Computed values

## Rb4OIBr [Cmcm]
r2SCAN+rVV10 results
average electron effective mass: 0.39 mₑ

## NaFeCl5 [C2/c]
r2SCAN+U+rVV10 results
average electron effective mass: 9.00 mₑ

## C15H12N2O2S [P2_1, #4]
r2SCAN+rVV10 results
average electron effective mass: 11.00 mₑ

## cadmium pyrovanadate [C2/m, #12]
r²SCAN results
average electron effective mass: 1.80 mₑ

## SrRuIrO6 [P312]
r²SCAN results
average electron effective mass: 3.40 mₑ

## Li4PbMnO6 [C2]
r2SCAN+U results
average electron effective mass: 3.90 mₑ

## InScTe3Zn [Cmcm, #63]
r2SCAN+rVV10 results
average electron effective mass: 0.60 mₑ

## HfTaO3N [P21]
r²SCAN results
average electron effective mass: 1.70 mₑ

## NaO4Rb3Ti [P2_1/c, #14]
r²SCAN results
average electron effective mass: 0.58 mₑ

## BaK2O12Pu3 [P-1, #2]
r²SCAN results
average electron effective mass: 9.30 mₑ

## NbBr4 [C2/m]
r2SCAN+rVV10 results
average electron effective mass: 2.10 mₑ

## K2Cr4O13 [Pc]
r²SCAN results
average electron effective mass: 16.00 mₑ

## LiBaGaN2 [C2/m]
r²SCAN results
average electron effective mass: 0.27 mₑ

## CoPtF6 [P-31c]
r2SCAN+U results
average electron effective mass: 2.80 mₑ

## ordered Mg0.5Zn0.5S [I-42d, #122]
r²SCAN results
average electron effective mass: 0.25 mₑ

## CdCl4CsRb [I4mm, #107]
r2SCAN+rVV10 results
average electron effective mass: 0.51 mₑ